K₂PaPuSe₄ (P2/m)
functional: r2SCAN+rVV10
number of electrons in occupied 3p states per K atom: 6.0
occupied K 3p band center relative to the Fermi level: -15.21 eV
number of electrons in occupied 6d states per Pa atom: 2.4
number of electrons in occupied 5f states per Pa atom: 1.9
occupied Pa 5f band center relative to the Fermi level: -1.13 eV
number of electrons in occupied 6d states per Pu atom: 1.9

Ni₃(P₂O₇)₂ (P1)
functional: r2SCAN+U shifted to the HSE06 gap
refractive index n (λ → ∞): 2.76
optical dielectric constant: 7.60
index of refraction at 589 nm: 1.64
optical anisotropy Δn in the long-wavelength limit: 0.907
birefringence Δn at 589 nm: 1.122
direct-transition absorption onset at α = 1 × 10⁴ cm⁻¹: 0.84 eV

Li₂Cr₃PaN₆ (C2/m)
functional: DFT (r2SCAN)
magnetisation μ0M: 0.10 T
spin polarization at EF: 70 %

ordered Cs₀.₅Rb₀.₅FeBr₄ (P1̄)
functional: hybrid DFT (HSE06)
calculated minimum vertical gap between the valence and conduction bands: 3.08 eV

Ba₃Bi₂CdO₉ (P3̄m1)
functional: DFT (r2SCAN)
bare plasma frequency ωpl: 1.18 eV
square root of the mean-square Fermi velocity: 2.80 ×10⁵ m/s
electrical resistivity times electron MFP: 143 ×10⁻¹⁶ Ω m²
min. plasma freq.: 1.13 eV
max. plasma freq.: 1.20 eV
electrical resistivity times electron mean free path (ρ·λ) for transport along the best axis: 137 ×10⁻¹⁶ Ω m²

CsNiCuH₆ (P312)
functional: r2SCAN shifted to the HSE06 gap
refractive index n (λ → ∞): 2.34
optical dielectric constant: 5.48
index of refraction at 589 nm: 3.57
optical anisotropy Δn in the long-wavelength limit: 0.591
birefringence Δn at 589 nm: 2.111
direct-transition absorption onset at α = 1 × 10⁴ cm⁻¹: 2.08 eV

Ni₆AgAl (P4/mmm)
functional: DFT (r2SCAN)
g(EF): 0.71 per eV per atom

Mg₂Pt₃Zn₂ (C2/m)
functional: DFT (r2SCAN)
E_f: -0.66 eV per atom